Computed values

Task: estimate the DFT (PBEsol) result for HfZr3C3N (Amm2) (remark: doubtful: it includes the strain energy of another functional's geometry).
Answer: energy of mixing from HfZr3N4 and HfZr3C4 in the Cmmm structure -37.47 meV/atom